DFT results

PBEsol gives the sodium antimonide NaSb (P21/c) (remark: doubtful: it includes the strain energy of another functional's geometry) a ΔEf of -0.32 eV atom⁻¹. Experiment gives NaSb (P21/c) a formation enthalpy of -66.2 kJ/mol, or -0.343 eV/atom.
LDA predicts that the tantalum niobium carbide Ta4NbC5 (I4/mmm) (remark: doubtful: it includes the strain energy of another functional's geometry) has a ΔEf of -0.66 eV atom⁻¹.
r²SCAN gives the cesium cadmium lead bromide Cs4CdPb3Br12 (Im-3m) a ΔEf of -1.59 eV atom⁻¹.
PBE predicts that cubic CsI has a ΔEf of -1.65 eV atom⁻¹. As measured, it has a formation enthalpy of -346.6 kJ/mol (B2, 298.15 K).
PBE gives the gallium scandium aluminum phosphide Ga4Sc3AlP8 (Fmm2) (remark: doubtful: it includes the strain energy of another functional's geometry) a ΔEf of -0.61 eV atom⁻¹.
PBE predicts that the rubidium lead chloride Rb4PbCl6 (R-3c) has a ΔEf of -1.78 eV atom⁻¹.
r²SCAN gives the Cu-Sn compound Cu3Sn (P63/mmc) a ΔEf of 0.02 eV atom⁻¹. In experiments on Cu3Sn (phase not stated), the formation enthalpy is -8 kcal/mol.
MACE-MPA-0+D3(BJ) (machine-learned potential) gives the lanthanum yttrium oxide LaYO3 (C2/m) a ΔEf of -3.69 eV atom⁻¹.